First-principles data

At the DFT (PBEsol) level, the (100) surface of RbAgHgTe2 (C2/m) (20.6 Å film) shows an electron affinity of 3.57 eV. According to BLYP, the (110) surface of Na3BrI2 (I4/mmm) (12.6 Å film) has an electron affinity of 2.04 eV. At the r2SCAN+rVV10 level, Sb_Mo (8-fold site) in a sheet of Mo1 S1 Te1 (1 out of 12) shows an electron affinity of 4.96 eV. According to HSE06@PBE, a two-dimensional structure of 2H-MoSSe (3-layer) (remark: doubtful) has an electron affinity of 5.34 eV. At the r2SCAN meta-GGA level, the (1 0 0) facet of Ca1 Cu2 Ge1 Se4 (I-42m) (film thickness 12.2 Å) shows an electron affinity of 3.78 eV. At the HSE12 level, the (010) surface of SrAuSbTe3 (P21/m) (11.0 Å film) shows an electron affinity of 3.64 eV. According to r2SCAN meta-GGA, the (1 0 0) facet of As1 Cd4 I1 Se2 (I-42m) (film thickness 12.4 Å) has an electron affinity of 3.87 eV. At the r2SCAN meta-GGA level, the (1 0 0) facet of As5 B4 Ga1 (Imm2) (film thickness 3.5 Å) shows an electron affinity of 4.02 eV. According to HSE06 hybrid DFT, the (010) surface of In4GaPAs4 (Cm) (4.2 Å film) has an electron affinity of 3.33 eV. At the HSE06 hybrid DFT level, the (0001) facet of Mg3 O8 V2 (R-3m) (film thickness 9.1 Å) shows an electron affinity of 4.97 eV. According to DFT (PBEsol), the (0 1 0) facet of Cd3 Se1 Te2 (Cc) (film thickness 20.2 Å) has an electron affinity of 4.40 eV. According to HSE12s, Tl_Cd in a sheet of Br2 Cd1 (1 out of 12) has an electron affinity of 5.92 eV. At the HSE06 hybrid DFT level, the (0 1 0) facet of ordered In0.5Ga0.5BAs2 (P1) (film thickness 9.2 Å) shows an electron affinity of 4.26 eV. At the HSE03 level, the (1 0 0) facet of ordered CdSe0.8Te0.2 (I-4) (film thickness 19.5 Å) shows an electron affinity of 4.71 eV. At the HISS level, the (11-20) facet of ordered Hg0.4Zn0.6Se0.4Te0.6 (R3m) (film thickness 4.3 Å) shows an electron affinity of 3.37 eV. According to vdW-DF3-opt1, a (001)-cut slab of Cs1 Na1 S2 Zn1 (~8 Å thick, indexed on the ordered crystal's axes, outermost S replaced by Te) has an electron affinity of 3.12 eV. According to WC, the (0 1 0) facet of As3 Ga5 N1 P1 (Cm) (film thickness 3.8 Å) has an electron affinity of 3.40 eV. At the HISS level, Sn_S (q = 0) (3-fold site) in a sheet of S3 Sn2 (30 atoms per supercell) (remark: doubtful) shows an electron affinity of 5.08 eV. At the HSE06 hybrid DFT level, a (11-20) film of KIrS2 (about 11 Å thick (on the ordered crystal's own axes), with Ag for the outermost K) shows an electron affinity of 4.14 eV. At the PBEsol+D3 level, the (0 1 0) facet of Lu2 O7 Si2 (P21/c) (film thickness 15.9 Å) shows an electron affinity of 2.51 eV. At the DFT-LDA level, the (11-20) facet of wurtzite MnTe (film thickness 4.4 Å) (remark: not the ground state) shows an electron affinity of 4.54 eV. At the HSE06 hybrid DFT level, the (0 1 0) facet of Ba2 Hf1 O1 S3 (Immm) (film thickness 10.0 Å) shows an electron affinity of 2.20 eV. According to DFT (PBEsol), the (11-20) facet of La1 Mg8 Sb6 (R-3) (film thickness 8.1 Å) has an electron affinity of 3.98 eV. According to rVV10, a sheet of FeC6Sn2N6 (P-3) (2 layers) has an electron affinity of 1.80 eV. According to HSE12, the (11-20) surface of BaVRuO6 (P312) (10.2 Å film) (remark: not the ground state) has an electron affinity of 4.20 eV. At the rev-vdW-DF2 level, Te_Se (q = 0) in a sheet of Pt3 S4 Se1 Te1 (36 atoms per supercell) (remark: doubtful) shows an electron affinity of 3.91 eV. At the DFT (PBEsol) level, the (0 1 0) facet of S1 Sn1 (P212121) (film thickness 8.9 Å) shows an electron affinity of 3.89 eV. In experiments on S1 Sn1 (Pnma), the electron affinity is 3.65 eV (single crystal, 300 K, XPS and IPES). According to HSE06 hybrid DFT, the (1 0 0) facet of Al2 Ga1 P2 Sb1 (I-4m2) (film thickness 10.0 Å) has an electron affinity of 4.26 eV. According to r2SCAN meta-GGA, Vac_Ge (q = 0) in a sheet of Cu1 Ge1 O3 (30 atoms per supercell) (remark: not the ground state; doubtful) has an electron affinity of 6.53 eV. According to DFT-LDA, the (11-20) surface of RbTlZn2Sb2 (P-3m1) (6.8 Å film) has an electron affinity of 3.47 eV. According to HSE06 hybrid DFT, the (110) surface of Fr2Se (Fm-3m) (6.0 Å film) has an electron affinity of 1.37 eV. At the DFT (PBEsol) level, the (11-20) facet of Au1 Ba2 Br1 O2 (R-3m) (film thickness 4.3 Å) shows an electron affinity of 1.23 eV.